With r²SCAN+rVV10, we obtain for rutile TiO<sub>2</sub> codoped with 2 Zn_Ti and 4 Ta_Ti per 12 f.u. (lowest arrangement found, stress-free, space group Cmm2) (remark: not checked against measurements) an avg. bond distance for Ta of 1.976 Å, a shortest nearest-neighbour bond length at Ta sites of 1.916 Å, an ECN of Ta of 5.9, a maximum Ta displacement from the ideal position of 0.07 Å, an avg. bond distance for Ti of 1.940 Å and a shortest nearest-neighbour bond length at Ti sites of 1.832 Å.

Calculations on an anatase TiO<sub>2</sub> supercell of 16 formula units with 1 Sr and 2 Ta substituting for Ti (minimum-energy configuration among those examined, symmetry C2, at zero applied stress) with r²SCAN+rVV10 (remark: not checked against measurements) yield an avg. bond distance for Ta of 1.961 Å, a shortest nearest-neighbour bond length at Ta sites of 1.890 Å, an ECN of Ta of 5.9, a maximum Ta displacement from the ideal position of 0.19 Å, an avg. bond distance for Ti of 1.940 Å and a shortest nearest-neighbour bond length at Ti sites of 1.756 Å.

With r²SCAN+rVV10, we obtain for an anatase TiO<sub>2</sub> supercell of 8 formula units with 1 Mg and 2 Ta substituting for Ti (lowest-energy config. found, stress = 0, SG Cm) (remark: not checked against measurements) an avg. bond distance for Ta of 1.970 Å, an ECN of Ta of 5.9, an avg. bond distance for Ti of 1.948 Å, an ECN of Ti of 5.9, an avg. bond distance for Mg of 2.037 Å and an ECN of Mg of 5.8.